Computed values

[DFT-PBEsol] L10 NiPd (P4/mmm), (101) surface: surface formation energy = 1.88 J/m2